Q: What does PBE give for CoPtSi4 (space group R-3m)?
A: The N(E) within ~0.4 eV of EF is 0.214 states/eV per atom.

Q: What does PBEsol give for the neutral point defect v_Cu in RuCuAl4 (space group R-3m) (periodic cell with 24 atoms)?
A: The N(E) within ~0.4 eV of EF is 0.389 states/eV per atom.